{"formula": "amorphous SiO2 with 4.1 OH per nm², carrying the product of O-H* + Ru(EtCp)(dmpd) → O-Ru(EtCp)* + Hdmpd", "case": "H2 adsorbed, 1.45 nm² periodic slab model", "xc": "r2SCAN+rVV10", "remark": "not checked against measurements; one patch of a glass that a learned potential made; the precursor's own reaction is doubtful; the slab has a lower form", "adsorption energy for molecular (undissociated) adsorption, negative if favourable [eV]": -0.43}